amorphous In-Ga-Zn-O (In:Ga:Zn = 1:1:2), In atom (bonded to 6 O; 3.52 Å from the defect) at an O vacancy holding one H (charge -1; as H on metal; the missing O was bonded to 2 Ga and 1 Zn; nearest metals Ga at 1.6 Å, Zn at 2.0 Å, In at 3.0 Å, Zn at 3.2 Å and Zn at 3.4 Å)
functional: HSE06 on r²SCAN geometries
remark: such values missed their lab check, which had only other elements; a learned potential made the glass; it may ionize in a larger cell; metals trap two of the electrons, and in HSE06 such forms are almost never as stable as charge +1; includes a lasting rearrangement of the glass
¹¹⁵In NQCC (C_Q): 204 MHz

underdense amorphous InGaZnO$_4$ of density 4.75 g/cm³, In atom (bonded to 4 O; 3.34 Å from the defect) at an O vacancy holding one H (charge +1; as H on metal; the missing O was bonded to 1 In, 1 Ga and 2 Zn; nearest metals Zn at 1.7 Å, Zn at 1.9 Å, Ga at 2.2 Å, In at 2.5 Å and Zn at 3.1 Å)
functional: LAK on r²SCAN geometries
remark: such values missed their lab check, which had only other elements; a learned potential made the glass
¹¹⁵In NQCC (C_Q): -395 MHz

amorphous In-Ga-Zn-O (In:Ga:Zn = 2:1:2), In atom (bonded to 6 O; 2.91 Å from the defect) at interstitial H (charge -1; as a hydroxyl; nearest metals Ga at 2.3 Å, In at 2.4 Å, Zn at 2.7 Å, In at 2.7 Å and Zn at 2.8 Å)
functional: LAK on r²SCAN geometries
remark: such values missed their lab check, which had only other elements; a learned potential made the glass; it may ionize in a larger cell; metals trap two of the electrons, and in HSE06 such forms are almost never as stable as charge +1
¹¹⁵In NQCC (C_Q): 116 MHz

amorphous In-Ga-Zn-O (In:Ga:Zn = 1:4:1), In atom (with a share of the trapped electrons; neighbours O at 2.08, 2.16, 2.35 and 2.42 Å; nearest metal Ga at 2.67 Å; 1.68 Å from the defect) at an O vacancy (charge 0; the missing O was bonded to 1 In and 1 Ga; nearest metals Ga at 1.6 Å, In at 1.7 Å, Ga at 2.8 Å, Zn at 3.0 Å and Ga at 3.7 Å)
functional: r²SCAN
remark: such values missed their lab check, which had only other elements; a learned potential made the glass
¹¹⁵In NQCC (C_Q): -369 MHz
asymmetry parameter η of the electric field gradient tensor: 0.64

amorphous form of In$_2$O$_3$, In atom (bonded to 6 O; 2.72 Å from the defect) (the lower in coupling of 2 such) at interstitial H (charge +1; as a hydroxyl; nearest metals In at 2.7 Å, In at 2.7 Å, In at 2.7 Å, In at 2.8 Å and In at 2.9 Å)
functional: r²SCAN
remark: such values missed their lab check, which had only other elements; a learned potential made the glass; the sign means little, as η is near 1
¹¹⁵In NQCC (C_Q): -164 MHz
asymmetry parameter η of the electric field gradient tensor: 0.98

amorphous indium gallium oxide with an atomic In:Ga ratio of 1:1, In atom (bonded to 6 O; 2.85 Å from the defect) at an O vacancy holding one H (charge +1; as H on metal; the missing O was bonded to 2 In and 2 Ga; nearest metals In at 2.2 Å, Ga at 2.4 Å, Ga at 2.4 Å, In at 2.8 Å and Ga at 3.4 Å)
functional: r²SCAN
remark: such values missed their lab check, which had only other elements; a learned potential made the glass
¹¹⁵In NQCC (C_Q): -299 MHz
asymmetry parameter η of the electric field gradient tensor: 0.48

amorphous In-Ga-Zn-O (In:Ga:Zn = 4:2:3), In atom (bonded to 6 O; 2.46 Å from the defect) at an O vacancy holding one H (charge -1; as H on metal; the missing O was bonded to 2 In and 2 Zn; nearest metals Zn at 1.8 Å, Zn at 1.9 Å, In at 2.1 Å, In at 2.5 Å and Zn at 3.6 Å)
functional: LAK on r²SCAN geometries
remark: such values missed their lab check, which had only other elements; a learned potential made the glass; it may ionize in a larger cell; metals trap two of the electrons, and in HSE06 such forms are almost never as stable as charge +1
¹¹⁵In NQCC (C_Q): -281 MHz

amorphous In-Ga-Zn-O (In:Ga:Zn = 2:1:1), In atom (bonded to 6 O at 2.07 to 2.41 Å), undefected host, quenched structure no. 5
functional: r²SCAN with semicore states
remark: such values missed their lab check, which had only other elements; a learned potential made the glass
¹¹⁵In NQCC (C_Q): 302 MHz

amorphous In-Ga-Zn-O (In:Ga:Zn = 3:1:2), In atom (bonded to 5 O at 2.07 to 2.28 Å), undefected host, quenched structure no. 4
functional: r²SCAN
remark: such values missed their lab check, which had only other elements; a learned potential made the glass
¹¹⁵In NQCC (C_Q): -295 MHz
asymmetry parameter η of the electric field gradient tensor: 0.80

amorphous In-Ga-Zn oxide (In:Ga:Zn = 3:1:1), In atom (bonded to 6 O; 3.11 Å from the defect) at interstitial H (charge -1; as a hydroxyl; nearest metals In at 2.5 Å, Zn at 2.7 Å, In at 2.7 Å, In at 2.8 Å and Zn at 3.1 Å)
functional: HSE06 on r²SCAN geometries
remark: such values missed their lab check, which had only other elements; a learned potential made the glass; it may ionize in a larger cell; metals trap two of the electrons, and in HSE06 such forms are almost never as stable as charge +1
¹¹⁵In NQCC (C_Q): -116 MHz

amorphous In-Ga-Zn oxide (In:Ga:Zn = 2:3:1), In atom (neighbours O at 2.07, 2.09, 2.18 and 2.27 Å; H at 1.79 Å; nearest metal Ga at 3.04 Å; 1.79 Å from the defect) at interstitial H (charge -1; as H on metal; nearest metals In at 1.8 Å, In at 2.1 Å, Ga at 2.9 Å, In at 3.0 Å and Ga at 3.4 Å)
functional: HSE06 on r²SCAN geometries
remark: such values missed their lab check, which had only other elements; a learned potential made the glass; usually not the lowest form at this charge
¹¹⁵In NQCC (C_Q): 368 MHz
asymmetry parameter η of the electric field gradient tensor: 0.35

amorphous In-Ga-Zn-O (In:Ga:Zn = 1:1:4), In atom (neighbours O at 2.15, 2.18, 2.19, 2.26 and 2.43 Å; H at 1.77 Å; nearest metal Zn at 3.10 Å; 1.77 Å from the defect) at interstitial H (charge -1; as H on metal; nearest metals In at 1.8 Å, Ga at 2.4 Å, Zn at 2.6 Å, Zn at 2.7 Å and Ga at 3.3 Å)
functional: HSE06 on r²SCAN geometries
remark: such values missed their lab check, which had only other elements; a learned potential made the glass; usually not the lowest form at this charge
¹¹⁵In NQCC (C_Q): -346 MHz
asymmetry parameter η of the electric field gradient tensor: 0.58